Simulation summary

## Ta2Ru3In (P4/mmm)
DFT-r2SCAN results
magnetisation: 0.046 T
spin polarisation at Fermi level: 30 %